DFT results

When 4H-SiC (relaxed from P63mc) is calculated with SevenNet-l3i5+D3(BJ) (machine-learned potential), the ΔE (vs. P3m1 phase) is 0.49 meV/atom.